Calculated properties

Task: estimate the optB88-vdW result for a neutral Te monovacancy (site 2 of 6) in Mo2SeTe3 (P3m1) (36-atom cell).
Answer: net magnetic moment of the simulation cell (spin only) 1.963 μ_B and largest local magnetic moment (spin contribution) 0.626 μ_B

Task: estimate the DFT-PBEsol result for HfTiGe2Si2 (F222).
Answer: density of states within about 0.2 eV of the Fermi energy 0.341 states/eV per atom